Computed values

P21/c Ca3WO6(10-1) on Fd-3m ZnCr2O4(110) by r²SCAN+rVV10 with HSE06 band edges → valence-band edge of the film above that of the substrate -1.39 eV, conduction-band edge of the film above that of the substrate -1.02 eV
orthorhombic YGe (001)/trigonal Ge<sub>2</sub>Sb<sub>2</sub>Te<sub>5</sub> (0001) interface by r²SCAN+rVV10 with HSE06 band edges (remark: this method failed a lab check: a barrier's change between two metals on one substrate) → n-type barrier height 0.0440 eV, p-type barrier height 0.289 eV
GaSb (001) covered by Mg by r²SCAN → areal energy density of the interface 0.134 J/m^2
ZrSi2-type HfGe<sub>2</sub> (001)/orthorhombic SrNb<sub>6</sub>O<sub>16</sub> (010) interface by r²SCAN+rVV10 (remark: this method failed a lab check: work of separation) → interfacial work of separation 1.42 J/m^2